r2SCAN+rVV10 predicts that zinc- and hafnium-codoped wurtzite GaN, with 25% and 25% of cation sites occupied, respectively (stress-free, one quasi-random Ga24Zn12Hf12N48 cell) has a density (ρ) of 7.411 g/cm³, an effective polar phonon frequency normal to the c axis of 507 cm^-1 and an effective polar phonon frequency along the c axis of 394 cm^-1. r2SCAN+rVV10 predicts that tetragonal (P42/nmc) ZrO2 with Ni on 6.25% of the cation sites and compensating vacancies on 3.12% of the O sites (stress-free, one quasi-random Zr30Ni2O62 cell) has a density (ρ) of 6.003 g/cm³ and an effective polar phonon frequency of 233 cm^-1. r2SCAN+rVV10 predicts that monoclinic (P21/c) Hf0.5Zr0.5O2 with Ge on 3.12% of the cation sites and uncompensated vacancies on 3.12% of the O sites (stress-free, one quasi-random Zr16Hf15GeO62 cell) has a density (ρ) of 7.775 g/cm³ and an effective polar phonon frequency of 347 cm^-1. r2SCAN+rVV10 predicts that Sc-doped monoclinic HfO2 (P21/c) with Sc on 12.5% of cation sites and charge-compensating vacancies on 3.12% of O sites (clamped to the polar phase's (001) plane at -2% biaxial strain, in its own lowest orientation, one quasi-random Hf28Sc4O62 cell) has a density (ρ) of 9.627 g/cm³ and an effective polar phonon frequency of 367 cm^-1. r2SCAN+rVV10 gives glassy As2Se3 (remark: a learned potential made the glass) a mass per unit volume of 4.47 g/cm³. r2SCAN+rVV10 gives Cd-doped, O-deficient tetragonal Hf0.5Zr0.5O2 (P42/nmc) with Cd on 6.25% of cation sites and compensating vacancies on 3.12% of O sites (stress-free, one quasi-random Hf15Zr15Cd2O62 cell) (remark: the tetragonal cell is distorted, and is tetragonal only on average) a density (ρ) of 8.154 g/cm³ and an effective polar phonon frequency of 257 cm^-1. r2SCAN+rVV10 predicts that monoclinic (P21/c) ZrO2 with Y on 12.5% of the cation sites and compensating vacancies on 3.12% of the O sites, with the dopants filling adjacent cation planes in turn, normal to the polar phase's a axis (stress-free, Zr28Y4O62 cell) has a density (ρ) of 5.662 g/cm³ and an effective polar phonon frequency of 342 cm^-1. r2SCAN+rVV10 predicts that tetragonal (P42/nmc) ZrO2 with Sr on 3.12% of the cation sites and Mo on 3.12% of the cation sites (stress-free, one quasi-random Zr30SrMoO64 cell) has a density (ρ) of 6.027 g/cm³ and an effective polar phonon frequency of 228 cm^-1. r2SCAN+rVV10 gives wurtzite GaN with Sc on 25% of the cation sites ((0001) film at 0% biaxial strain, one quasi-random Ga36Sc12N48 cell) a density (ρ) of 5.366 g/cm³, an effective polar phonon frequency normal to the c axis of 544 cm^-1 and an effective polar phonon frequency along the c axis of 481 cm^-1. PBEsol on rescaled r2SCAN cells predicts that glassy VN (without spin) (remark: not checked against measurements; a learned potential made the glass) has a mass per unit volume of 5.60 g/cm³. r2SCAN+rVV10 gives anion-doped polar o-HfO2 with 3.12% of the anion sites occupied by N and 1.56% of the O sites vacant as charge compensation ((111) film at -2% biaxial strain, Hf32O61N2 cell) a density (ρ) of 10.718 g/cm³ and an effective polar phonon frequency of 325 cm^-1. PBEsol gives random substitution of nitrogen by carbon in TaN [Fm-3m, No. 225] (2.9 per 100 lattice sites, or 6% of the N sites) (remark: the perfect host distorts too) a D_calc of 15.4 g/cm³ and a volume dilatation referred to a perfect lattice of as many sites (uncertain by no less than 0.5 percentage points) of 0.4 %. r2SCAN+rVV10 predicts that tetragonal (P42/nmc) HfO2 with Al on 6.25% of the cation sites and compensating vacancies on 1.56% of the O sites (clamped to the polar phase's (111) plane at 0% biaxial strain, in its own lowest orientation, one quasi-random Hf30Al2O63 cell) (remark: the tetragonal cell is distorted, and is tetragonal only on average) has a density (ρ) of 10.067 g/cm³ and an effective polar phonon frequency of 252 cm^-1. r2SCAN+rVV10 gives Pca2₁ ZrO2 with Mg on 3.12% and Mo on 3.12% of the cation sites (stress-free, one quasi-random Zr30MgMoO64 cell) a density (ρ) of 5.965 g/cm³ and an effective polar phonon frequency of 297 cm^-1. r2SCAN+rVV10 predicts that polar orthorhombic (Pca21) Hf0.5Zr0.5O2 with Ca on 3.12% of the cation sites and compensating vacancies on 1.56% of the O sites ((111) film at -1% biaxial strain, one quasi-random Zr16Hf15CaO63 cell) has a density (ρ) of 8.076 g/cm³ and an effective polar phonon frequency of 311 cm^-1. r2SCAN+rVV10 predicts that glassy HfO2 (remark: a learned potential made the glass) has a mass per unit volume of 9.71 g/cm³. r2SCAN+rVV10 gives Ba-doped monoclinic HfO2 (P21/c) with Ba on 6.25% of cation sites and charge-compensating vacancies on 3.12% of O sites (clamped to the polar phase's (001) plane at +2% biaxial strain, in its own lowest orientation, one quasi-random Hf30Ba2O62 cell) (remark: the monoclinic phase is strongly distorted) a density (ρ) of 9.789 g/cm³ and an effective polar phonon frequency of 318 cm^-1. PBEsol predicts that random substitution of silicon by phosphorus in NiSi [Pnma, No. 62] (12.0 per 100 lattice sites, or 24% of the Si sites) has a D_calc of 6.16 g/cm³ and a volume dilatation referred to a perfect lattice of as many sites (uncertain by no less than 0.5 percentage points) of -0.3 %. r2SCAN+rVV10 gives Ga-doped monoclinic ZrO2 (P21/c) with Ga on 12.5% of cation sites and charge-compensating vacancies on 3.12% of O sites (clamped to the polar phase's (001) plane at 0% biaxial strain, in its own lowest orientation, one quasi-random Zr28Ga4O62 cell) a density (ρ) of 5.790 g/cm³ and an effective polar phonon frequency of 338 cm^-1. r2SCAN+rVV10 gives Zn-doped, O-deficient tetragonal ZrO2 (P42/nmc) with Zn on 3.12% of cation sites and compensating vacancies on 1.56% of O sites (clamped to the polar phase's (001) plane at 0% biaxial strain, in its own lowest orientation, one quasi-random Zr31ZnO63 cell) a density (ρ) of 5.987 g/cm³ and an effective polar phonon frequency of 205 cm^-1. PBEsol predicts that randomly distributed Rh vacancies in RhSi [P2_13, No. 198] (6.2 per 100 lattice sites, or 12% of the Rh sites) has a D_calc of 7.84 g/cm³ and a volume dilatation referred to a perfect lattice of as many sites (uncertain by no less than 0.5 percentage points) of -2.1 %. r2SCAN+rVV10 predicts that polar orthorhombic (Pca21) ZrO2 with Ce on 6.25% of the cation sites ((001) film at -2% biaxial strain, one quasi-random Zr30Ce2O64 cell) has a density (ρ) of 6.264 g/cm³ and an effective polar phonon frequency of 314 cm^-1. r2SCAN+rVV10 gives magnesium- and hafnium-codoped wurtzite AlN, with 16.7% and 16.7% of cation sites occupied, respectively ((0001) film at +1% biaxial strain, one quasi-random Al32Mg8Hf8N48 cell) a density (ρ) of 4.747 g/cm³, an effective polar phonon frequency normal to the c axis of 600 cm^-1 and an effective polar phonon frequency along the c axis of 485 cm^-1. rev-vdW-DF2 gives solid Ga2(dmae)2Cl4 (molecular crystal, space group P21/c, 2 formula units per primitive cell) a D_calc of 1.834 g/cm³, a lattice constant along the unique axis of 10.243 angstrom and a frequency of the lowest optical mode at the Γ point of 25 cm^-1.